HSE06+SOC run on hexagonal zirconium(II) oxide [#189] finished: a-axis electrical conductivity per relaxation time σ/τ of the undoped material at 300 K = 5.1 ×10¹⁸ per Ω m s, a-axis electrical conductivity per relaxation time σ/τ of the undoped material at 600 K = 7.3 ×10¹⁸ per Ω m s, a-axis electrical conductivity per relaxation time σ/τ of the undoped material at 900 K = 9.7 ×10¹⁸ per Ω m s, conductivity-to-relaxation-time ratio (undoped, c direction, 300 K) = 2.3 ×10¹⁸ per Ω m s, conductivity-to-relaxation-time ratio (undoped, c direction, 600 K) = 3.7 ×10¹⁸ per Ω m s, conductivity-to-relaxation-time ratio (undoped, c direction, 900 K) = 5.5 ×10¹⁸ per Ω m s
HSE06+SOC run on tantalum(IV) oxide [#88], free carriers (electrons) finished: thermoelectric power (TEP) at 300 K with doping of 1e+18 per cubic centimetre = -495 uV/K, thermoelectric power (TEP) at 300 K with doping of 1e+19 per cubic centimetre = -301 uV/K, thermoelectric power (TEP) at 300 K with doping of 1e+20 per cubic centimetre = -138 uV/K, thermoelectric power (TEP) at 300 K with doping of 1e+21 per cubic centimetre = -50 uV/K